First-principles data

stepped Ir(211) with one Ir atom at a depth of 4.6 Å replaced by W
functional: r²SCAN+rVV10 on rescaled rev-vdW-DF2 geometries
remark: the same calculation in rev-vdW-DF2 missed its lab check on pure metals
substitution energy of W for Ir relative to bulk W and bulk Ir: -1.08 eV

gas-phase reaction [Al(SMe)3]2 → 2 Al(SMe)3
functional: PBE0-D3(BJ)
remark: not checked against measurements
heat of dissociation at 298 K: 189.6 kJ mol⁻¹
ΔS(298 K, 1 bar) for the reaction: 215 J/(mol K)

a-In-Ga-O (cation ratio In:Ga = 2:1), O atom (bonded to 2 In and 1 Ga; 3.71 Å from the defect) at an O vacancy holding one H (charge +1; as H on metal; the missing O was bonded to 3 In and 1 Ga; nearest metals In at 2.1 Å, Ga at 2.1 Å, In at 2.4 Å, In at 2.6 Å and In at 3.3 Å)
functional: LAK on r²SCAN geometries
remark: such values missed their lab check; a learned potential made the glass
¹⁷O C_Q: 4.73 MHz

amorphous Al2O3 surface with an OH density of 7.2 nm⁻², reaction O-[C3H9Si]* + Mo(NMe2)4 → O-Mo(NMe2)3* + [C3H9Si]NMe2 (Mo(NMe2)4 = tetrakis(dimethylamido)molybdenum) at a full inhibitor layer of (dimethylamino)trimethylsilane (bound by SiMe3(NMe2) + H* → SiC3H9* + C2H7N; 2.7 per nm²), less one molecule per cell,, 1.11 nm² supercell
functional: optB88-vdW//r²SCAN+rVV10
remark: not checked against measurements; one patch of a glass that a learned potential made; the slab has a lower form
energy change of reaction from isolated reactants to adsorbed products: -0.40 eV

bare Rh(111), Si atom (bonded to 2 Cl, and to 3 Rh of the surface) of intact adsorbed SiCl2, coverage 1.01 per nm²
functional: r²SCAN+rVV10
remark: at best metastable, as a reacted form is lower
shortest Si-Cl bond distance: 2.05 Å
largest bonded Si–Cl distance: 2.18 Å
d_min(Si_ads–Rh_surf): 2.26 Å
distance from Si to the farthest surface Rh atom bonded to it: 2.78 Å
height along the surface normal, measured from the adsorbate-free slab's topmost heavy atom: 1.8 Å

bare W(110) surface, reaction Ru(tmm)(CO)3 → C7H5O3Ru* + H* (by C-H scission; Ru(tmm)(CO)3 = tricarbonyl(trimethylenemethane)ruthenium), 1.13 nm² supercell
functional: r²SCAN+rVV10
remark: this method missed its lab check on barriers; the adsorbed molecule has a nearly broken bond
transition-state energy relative to the adsorbed state: 0.35 eV

AlH(CH3)Br adsorbed on Al-terminated Al3Ta(110)
functional: detailed balance with unit sticking on rev-vdW-DF2
remark: this method missed its lab check on binding energies
log10 of the thermal desorption rate constant k_des in s⁻¹ at 200 °C: -3.5
log10 of the thermal desorption rate constant k_des in s⁻¹ at 300 °C: 0.1
log10 of the thermal desorption rate constant k_des in s⁻¹ at 400 °C: 2.7

third intermediate in the aqueous cleavage of the Si-N bond of Si(NHSiH3)2(OH)-NHSiH3 (a cluster model of silicon nitride) by water (helped by NH3), 3 further explicit waters, etchant at 1 mol/L, associative path; at this point: adduct
functional: B3LYP-D4/C-PCM
distance between the central Si and the leaving N: 2.110 Å

amorphous InGaZnO4, Zn atom (bonded to 4 O; 2.10 Å from the defect) at interstitial H (charge -1; as a hydroxyl; nearest metals Zn at 2.1 Å, Ga at 2.4 Å, In at 2.5 Å, Zn at 2.6 Å and Zn at 2.7 Å)
functional: HSE06 on r²SCAN geometries
remark: such values missed their lab check; a learned potential made the glass; metals trap two of the electrons, and in HSE06 such forms are almost never as stable as charge +1; includes a lasting rearrangement of the glass
C_Q(⁶⁷Zn): 21.1 MHz

Σ3 (112)[1-10] symmetric tilt grain boundary in CsCl-type RuAl
functional: r2SCAN meta-GGA
r_void,max (void center to nearest nucleus): 1.87 Å

MoHO2F* → MoO2F* + H* on Mo(110)
functional: non-spin-polarized r²SCAN+rVV10//rev-vdW-DF2
remark: the same calculation in rev-vdW-DF2 missed its lab check; these minima needn't be the lowest
ETS − E_min, with min the local minimum just before the transition state: 0.189 eV
intrinsic reverse barrier from the local minimum adjoining the transition state on the product side: 0.334 eV

an adlayer of CH3O on Si-terminated MnP-type RhSi(011) (axes b < a < c), 1.58 nm² cell
functional: r²SCAN+rVV10//rev-vdW-DF2
remark: not checked against measurements
E_f/adsorbate (mean) at 0.6 per nm², gas references CH4, H2O and H2: -0.20 eV
E_f/adsorbate (mean) at 2.5 per nm², gas references CH4, H2O and H2: -0.18 eV
E_f/adsorbate (mean) at 5.1 per nm², gas references CH4, H2O and H2: -0.16 eV

electron-impact ion-pair formation from gas-phase PtBr4 giving PtBr3⁺ and Br⁻
functional: CCSD(T)//ωB97X-D3(BJ)
remark: not checked against measurements; a ground state's spin is unsure
reaction threshold energy from thermochemistry at 0 K: 7.80 eV

the gas-phase ion-pair formation e⁻ + LaCl2(SMe) → LaCl(SMe)⁺ + Cl⁻ + e⁻
functional: B2GP-PLYP-D3(BJ)//ωB97X-D3(BJ)
remark: not checked against measurements
reaction threshold energy from thermochemistry at 0 K: 7.30 eV

wurtzite Al0.67Sc0.33N with charge-compensating vacancies on 2.08% of cation sites and 2.08% of N sites, zero pressure, one Al31Sc16N47 SQS
functional: r²SCAN+rVV10
mass density: 3.318 g/cc
effective polar phonon frequency normal to the c axis: 599 cm^-1
effective polar phonon frequency along c: 463 cm^-1

In(O2CH) + rearranged O2CH⁺ + 2e⁻ channel in the electron ionization of gas-phase In(O2CH)2
functional: PBE0-D3(BJ)//ωB97X-D3(BJ)
remark: not checked against measurements
reaction threshold energy from thermochemistry at 0 K: 9.73 eV

α-quartz GeO2, fluorine at an interstitial site (F_{i})
functional: DD-RSH-CAM
remark: a lower state may be missing; the host's gap may be too wide; this method missed its lab check
acceptor ionization energy (0/-): 4.02 eV
E_CBM - E(0/-): 4.64 eV

amorphous In-Ga-Zn-O (In:Ga:Zn = 2:1:1), O atom (bonded to 3 In at 2.07 to 2.19 Å), pristine structure from quench run 5
functional: HSE06 on r²SCAN geometries
remark: such values missed their lab check; a learned potential made the glass
¹⁷O C_Q: 5.25 MHz

clean 2×1-reconstructed Si(001) surface with one P atom at the nearest like surface site to which the reaction site is not bonded, reaction SiH2Cl2(g) → SiHCl2* + H* (dissociative adsorption) at the two atoms of one dimer (bare Si and bare Si), 2.36 nm² surface cell
functional: transition-state theory on HSE06-D3(BJ)//r²SCAN+rVV10
remark: r2SCAN+rVV10 missed its lab check on barriers
common logarithm of the barrier-crossing frequency per free site, in s⁻¹, from the gas at 1 Torr and 400 °C: 3.5
common logarithm of the barrier-crossing frequency per free site, in s⁻¹, from the gas at 1 Torr and 600 °C: 3.0
common logarithm of the barrier-crossing frequency per free site, in s⁻¹, from the gas at 1 Torr and 800 °C: 2.8
common logarithm of the barrier-crossing frequency per free site, in s⁻¹, from the gas at 1 Torr and 1000 °C: 2.6
log10 k (s⁻¹) for barrier crossing from the adsorbed state, 400 °C: 9.5
log10 k (s⁻¹) for barrier crossing from the adsorbed state, 600 °C: 10.0

lithium–iodine neutral-atom pair in isolation, lowest electronic state found, interaction energy divided by the bare nuclear Coulomb repulsion
functional: scalar-relativistic r²SCAN
remark: not checked against measurements
Coulomb screening factor for atoms 0.1 Å apart: 0.462
Coulomb screening factor for atoms 0.125 Å apart: 0.399
Coulomb screening factor for atoms 0.15 Å apart: 0.350
Coulomb screening factor for atoms 0.2 Å apart: 0.278
Coulomb screening factor for atoms 0.25 Å apart: 0.221
Coulomb screening factor for atoms 0.3 Å apart: 0.176

iPrOH adsorbed on a free monolayer of WSe2, adsorbed as the whole molecule, 0.66 per square nanometre
functional: ωB97M-V//r²SCAN+rVV10
remark: not checked against measurements
binding energy to the surface (negative if bound): -0.39 eV

non-crystalline SiBCN with 8 atom % H (represented by Si28B24N54C8H10), one He atom, most favorable site in one cell, center to nearest glass atom 2.6 Å before insertion, shortest contact after insertion 2.60 Å for He–H
functional: r²SCAN+rVV10
remark: not checked against measurements; the glass is a bond-switching model
incorporation energy relative to the isolated gas species (negative if bound): -0.05 eV
ZPE correction to E_sol: 0.02 eV

H atom transfer from adsorbed HN(CH3)2 to the Si-terminated CoSi2(111) surface, leaving N(CH3)2*
functional: optB88-vdW//rev-vdW-DF2
remark: not checked against measurements
reaction energy with each species adsorbed separately: -0.01 eV

Si on C's site near the interface of SiO2 on 4H-SiC(11-20), 3.7 Å into the 4H-SiC from interface 2, at a site bonded to 4 Si, Fermi level at the VBM of 4H-SiC, against Si and graphite
functional: HISS
remark: one site in one model; includes a wider rearrangement of the stack; not converged with the cell's size; not checked against measurements
defect formation energy in charge state +1: 2.91 eV